Calculated properties

## single Ru adatom on Ta(110) with 0.25 ML Ir substituted into the top layer
transition-state theory on RPBE with r2SCAN+rVV10's prefactor results
remark: not checked against measurements; the added element's arrangement is assumed
rate per path of hopping in the easiest direction (25 °C): 0.32 s⁻¹
rate per path of hopping in the easiest direction (100 °C): 130 s⁻¹
rate per path of hopping in the easiest direction (250 °C): 120000 s⁻¹
rate per path of hopping in the easiest direction (400 °C): 5.2e+06 s⁻¹